Simulation summary

* AgAl3P2Te2 [P-4m2]: r2SCAN magnetic moment per atom 0.00 Bohr magnetons per atom
* tetragonal In₆ZrLi [P4/mmm, tetragonal]: r2SCAN magnetic moment per atom 0.00 Bohr magnetons per atom
* tetragonal manganese orthotitanate [P4₃22, tetragonal]: r2SCAN magnetic moment per atom 0.00 Bohr magnetons per atom [measured: Mn2TiO4 (β, Fd-3m): saturation moment per atom = 0.071 μB]
* triclinic Hf₁₅SiO₃₂ [P1, triclinic]: r2SCAN magnetic moment per atom 0.00 Bohr magnetons per atom
* monoclinic InZnAgSe₃ [Cm, monoclinic]: r²SCAN+rVV10 magnetic moment per atom 0.00 Bohr magnetons per atom
* monoclinic Zr₃Hf₄N₈ [C2/m, monoclinic]: r2SCAN magnetic moment per atom 0.00 Bohr magnetons per atom
* cubic V₂Dy₂O₇ [Fd3̄m, cubic]: r2SCAN (remark: 4f moments left out) magnetic moment per atom 0.18 Bohr magnetons per atom
* Ho2Ti2O7 [Fd-3m]: r2SCAN (remark: 4f moments left out) magnetic moment per atom 0.00 Bohr magnetons per atom
* orthorhombic SnHfO₄ [Cmmm, orthorhombic]: r²SCAN+U magnetic moment per atom 0.00 Bohr magnetons per atom
* stannite Cu2CdSnS4 [I-42m]: r2SCAN magnetic moment per atom 0.00 Bohr magnetons per atom
* monoclinic Mg₂BaSi₂O₇ [C2/c, monoclinic]: r2SCAN magnetic moment per atom 0.00 Bohr magnetons per atom
* FeIrO4 [Cmmm]: r²SCAN+U magnetic moment per atom 0.00 Bohr magnetons per atom
* monoclinic lithium bichromate [C2/c, monoclinic]: r2SCAN magnetic moment per atom 0.00 Bohr magnetons per atom
* trigonal ZnMg₂As₂ [P3m1, trigonal]: r²SCAN+rVV10 magnetic moment per atom 0.00 Bohr magnetons per atom
* monoclinic Sb₂I₂F₁₁ [C2, monoclinic]: r²SCAN+rVV10 magnetic moment per atom 0.00 Bohr magnetons per atom
* hexagonal Fe₃U₂Si [P6₃/mmc, hexagonal]: PBEsol magnetic moment per atom 0.00 Bohr magnetons per atom